Computed values

Crystal & Symmetry & System & Method & Remark & Result \\
\hline
In$_2$Sb$_7$ & P$\bar{3}$1m & - & MACE-MPA-0 (machine-learned potential) & - & volume 29 Å³/atom \\
MnPtNi$_2$ & P4/mmm & at a pressure of 2.5 GPa & DFT-r2SCAN & - & volume 12 Å³/atom \\
Cr$_{13}$CoIr$_2$ & P4/mmm & constrained to the Fe$_{13}$CoIr$_2$ lattice & vdW-DF2 & doubtful & net magnetic moment 0.3 μB/atom \\
Ti2SnSSe5 & P3m1 & - & rev-vdW-DF2 & - & formation energy -0.9 eV/atom \\
Rb$_2$LiCrI$_6$ & P$\bar{3}$m1 & - & DFT-PBEsol & - & volume 37 Å³/atom \\
VAl$_2$Fe & Cmme & - & DFT-r2SCAN & doubtful: it includes the strain energy of another functional's geometry & formation energy -0.1 eV/atom \\
ScBi$_3$Sb$_2$Se$_9$ & P3m1 & - & r2SCAN+D3(BJ) & - & formation energy -0.6 eV/atom \\
Ti$_2$VAu & P4/mmm & - & vdW-DF3-opt1 & - & volume 15 Å³/atom \\
B$_2$S$_2$O$_9$ & C2 & at a pressure of 6 GPa & HSE06+D3 & - & longest distance from S to its first shell of neighbours 1.498 Å; change in volume -12.06 % \\
Cd$_4$Zn$_2$Se$_5$Te & P3m1 & - & Stillinger-Weber (force field) & - & shear modulus (Hill average) 28.35 GPa; Young's modulus (Hill average) 72.97 GPa; elastic constant C11 99.66 GPa; elastic constant C12 40.21 GPa; elastic constant C13 34.05 GPa; elastic constant C33 97.59 GPa \\
KV2S2O & P4/mmm & - & r2SCAN+D3(BJ)-ATM & - & density of states within about 0.4 eV of the Fermi level 0.291 states/eV per atom; largest spin moment on one atom 1.695 μB \\
SnZrV$_2$Se$_8$ & P2/m & at a pressure of 1 GPa & r2SCAN+D3(BJ) & - & net magnetic moment 0.2 μB/atom \\
YScS & P4/nmm & - & PET-MAD-S 1.6 (machine-learned potential) & - & lowest optical phonon at the zone centre (negative if imaginary) 119.8 cm⁻¹ \\
BaSn$_2$ & P6/mmm & - & rVV10+SOC & - & density of states within about 0.2 eV of the Fermi level 0.529 states/eV per atom \\
CoPtNi$_2$Si$_4$ & I4mm & - & PET-OMat-S (machine-learned potential) & - & volume 12 Å³/atom \\
iron(III) sulfide & C2/m & - & DFT-PBEsol & - & density of states within about 0.2 eV of the Fermi level 0.862 states/eV per atom; spin polarisation near the Fermi level -39.77 %; largest spin moment on one atom 2.679 μB \\